First-principles data

According to r2SCAN, LiFe2O3 (Immm) has a volume of 9.1 Å³/atom. At the r2SCAN level, orthorhombic NaTaO3 (Pnma) shows a density of 7.15 g/cm³, an energy above competing phases of -56 meV/atom and a cohesive energy of 6.41 eV/atom. Measurements on it find a density of 7.127 g/cm³ (single crystal). According to HSE06, SiI2 (R-3m) has a calculated band gap of 2.16 eV. According to LDA, YSiB3O8 (P212121) has a formation energy of -3.12 eV/atom.